DFT results

1. Si3H8 on Si-terminated tetragonal WSi2(112) with 14.5 preadsorbed Si atoms/nm², 1.24 nm² cell: RPBE//rev-vdW-DF2 (remark: the same calculation in rev-vdW-DF2 missed its lab check on clean surfaces; the surface itself rearranges; the layer rearranges into a lower form than its reference; an adsorbed state may be short-lived; the search may have missed a lower arrangement of the layer) adsorption energy (negative values indicate binding) 0.13 eV, change in adsorption energy relative to the clean surface (positive = weaker binding) -0.15 eV